According to r2SCAN, tin replacing silicon (Sn_Si) (site 5 of 7) in rhombohedral MoCoNi3Si7 (R3m) (1 in 21) has a substitution energy E_sub of 1.32 eV.
At the PBE level, Ga2Al2Sb3As (Pm) (remark: doubtful: the gap is so narrow that the bands may be crossed or inverted) shows a theoretical bandgap energy of 0.08 eV.
At the PET-OMat-S (machine-learned potential) level, HfNb2Mo3N6 (P-62m) shows a ΔEf of -0.84 eV per atom.
According to r2SCAN, tin replacing indium (Sn_In) (site 2 of 4) in triclinic In7As4Sb3 (P1) (1 in 14) (remark: doubtful) has a substitution energy E_sub of 0.95 eV.
According to r2SCAN, chlorine replacing sulfur (Cl_S) (site 3 of 4) in trigonal HfSnS4 (P3m1) (1 in 16) (remark: doubtful) has a net spin magnetisation per cell of 0.333 Bohr magnetons and a maximum spin magnetic moment on a single atom of 0.062 Bohr magnetons.
At the r2SCAN level, tin replacing tantalum (Sn_Ta) (site 2 of 2) in orthorhombic ordered Ta0.75Nb0.25C (Cmmm) (1 in 12) shows an electronic DOS in a window of about ±0.4 eV centered on the Fermi energy of 0.312 states/eV per atom.
According to PBE, the (10-10) trigonal In2AlP3 surface (P-3m1) (9.9 Å film) has a mean nearest-neighbor separation of 2.523 Å, a film thickness t from the outermost nuclear positions of 9.554 Å and a closest atom–atom distance of 2.333 Å.
According to LDA (VWN), Si substituting for N (site 6 of 7) in YSc3Al3N7 (R3m) (14.3% Si) has a theoretical ε(lowest unoccupied) − ε(highest occupied) of 0.000 eV.
According to PBE, tetragonal YNi2Ge2 (I4/mmm) has a ΔEf of -0.69 eV per atom.
At the PBEsol level, the (010) monoclinic ordered Sr0.5Ca0.5Cd2Sb2 surface (C2/m) (7.0 Å film) shows a mean nearest-neighbor separation of 2.903 Å, a film thickness t from the outermost nuclear positions of 5.158 Å and a closest atom–atom distance of 2.810 Å.
According to r2SCAN, Nb2V2CN3 (Imm2) has a volume of 9.9 Å³ per atom.
At the PET-MAD-S 1.6 (machine-learned potential) level, the (010) surface of WNbO4 (Cmmm) (10.6 Å film) shows a surface energy of 1.55 J/m^2.
At the PBE level, tetragonal KIn4 (I4/mmm) shows a volume of 31.6 Å³ per atom.
According to PBEsol, monoclinic InGaAl3B3N8 (Pm) has an electron effective mass m* of 0.42 m_0.
At the PBEsol level, a neutral hydrogen interstitial defect (H_i) in monoclinic ordered YTa0.5Nb0.5O4 (C2) (24-atom cell) shows a net spin magnetisation per cell of 1 Bohr magnetons and a maximum spin magnetic moment on a single atom of 0.589 Bohr magnetons.
At the MACE-MPA-0 (machine-learned potential) level, the (001) orthorhombic RuIr surface (Pmmn) (4.7 Å film) shows a surface energy of 3.46 J/m^2.
According to revTPSS, the (11-20) rhombohedral BAlP2 surface (R3m) (8.8 Å film) has an electron affinity (EA) of 4.63 eV.
At the HSE06@PBE level, the (010) surface of NaAlO2 (Pna21) (7.1 Å film) shows an IP of 7.04 eV.
At the PBEsol level, orthorhombic Ti2CN (Pmmn) shows an electronic DOS in a window of about ±0.2 eV centered on the Fermi energy of 0.282 states/eV per atom.
At the HSE06 level, the (10-10) trigonal SnPb2SeTe2 surface (P-3m1) (15.4 Å film) shows a theoretical bandgap energy of 0.76 eV.
According to PET-OMat-S (machine-learned potential), the (110) tetragonal CuNi surface (P4/mmm) (3.5 Å film) has a surface energy of 2.00 J/m^2.
At the AM05 level, PbGeSi6C6Sn2 (Pm) (remark: doubtful: it includes the strain energy of another functional's geometry) shows a ΔEf of 0.29 eV per atom.
At the r2SCAN level, trigonal PdTeSe (P3m1) shows an electronic DOS in a window of about ±0.4 eV centered on the Fermi energy of 0.384 states/eV per atom.
According to PBEsol, C substituting for N (site 6 of 8) in SiGe5N8 (Cc) (1 in 16) has a net spin magnetisation per cell of 1 Bohr magnetons and a maximum spin magnetic moment on a single atom of 0.432 Bohr magnetons.